Simulation summary

r2SCAN meta-GGA run on LuO9Ta3 in P21/m, monoclinic, (10-1) facet, terminated by 2 O over Lu and O, from the bulk band edges finished: electron affinity = 2.55 eV
r2SCAN meta-GGA run on AgBS2 in R3c, rhombohedral, (11-20) facet, terminated by Ag over AgS finished: tensile surface stress averaged over directions = -0.1 N/m
r2SCAN with HSE06 band edges run on FeSbSe in P21/c, N on Se's site, in the growth that favours it most finished: formation energy with Fermi level in mid gap = 2.27 eV
HSE06 hybrid DFT run on calcium difluoride in Fm-3m, cubic, Na–Y defect pair (Na_Ca–Y_Ca) (remark: the host may rearrange around Na_Ca–Y_Ca(-2); the host may rearrange around Y_Ca(-1)) finished: binding energy (positive if they attract) (Fermi level at the conduction band's bottom) = -0.30 eV
r2SCAN meta-GGA run on hafnium zirconate in P4/nbm, tetragonal, (211) facet, terminated by O (out of HfZrO2) over a half layer of O, a half layer of O, HfZrO (out of HfZrO2) and HfZrO2 finished: filled surface states above valence top = 1.18 eV, tensile surface stress averaged over directions = 4.7 N/m
HSE06 hybrid DFT run on CuSc0.733Ga0.267O2 in R-3m, rhombohedral, random solid solution finished: computed band gap with spin-orbit coupling = 3.40 eV, computed least direct gap = 3.72 eV, computed gap bowing = 1.28 eV
r2SCAN with HSE06 band edges run on β-silver vanadium trioxide in Cm, monoclinic, C at the O position, 2a site at (0.43, 0, 0.85) finished: transition level above valence band (-1/-2) = 2.37 eV, transition level below conduction band (-1/-2) = 0.48 eV
HSE06 hybrid DFT run on SrAl2O(BO3)2 in R-3c, (01-18) surface, ending in O over Al, from the bulk band edges finished: electron affinity = 1.86 eV
r2SCAN meta-GGA run on GaTh2 in I4/mcm, tetragonal, (110) facet, terminated by Th over 2 Ga finished: work function = 2.94 eV
HSE06 hybrid DFT run on In2GeSe in I-42d, (101) surface, ending in half a plane of In over Se, from the bulk band edges finished: electron affinity = 4.59 eV
HSE06 hybrid DFT run on trigonal potassium germanium fluoride, Ba at the K position finished: transition level above valence band (+1/-1) = 7.09 eV, transition level below conduction band (+1/-1) = 1.66 eV
HSE06 hybrid DFT run on thorium nitride iodide in P4/nmm, tetragonal, Nb at the Th position finished: transition level above valence band (+1/0) = 1.74 eV, transition level below conduction band (+1/0) = 1.98 eV, transition level above valence band (0/-1) = 3.28 eV, transition level below conduction band (0/-1) = 0.43 eV
r2SCAN meta-GGA run on RuNbO4 in I41md, (100) surface, ending in O over O and Ru2Nb2O4 finished: moment within spheres of topmost atoms (Ru) = 0.61 μB
r2SCAN with HSE06 band edges run on double perovskite strontium magnesium molybdenum oxide in I4/m, tetragonal, Mo-on-Mg antisite (remark: further charges may be stable) finished: zero phonon line (hole capture at charge +3) = 2.97 eV, relaxation energy (hole capture at charge +3) = 1.12 eV, mean phonon energy (hole capture at charge +3) = 73 meV, lower bound on the Huang Rhys factor (hole capture at charge +3) = 15.3, classical barrier to nonradiative capture (hole capture at charge +3) = 0.76 eV, emission peak if radiative (hole capture at charge +3) = 1.85 eV
r2SCAN meta-GGA run on ZnAl2O4 spinel in Fd-3m, (100) surface, ending in half a plane of Zn over 2 O, from the bulk band edges finished: electron affinity = 1.77 eV
r2SCAN meta-GGA run on Zr4Fe2N in Fd-3m, dilute Cu solute (remark: it replaces Fe) finished: heat of solution at saturation = -0.06 eV, change of volume = 1.1 Å³ per solute atom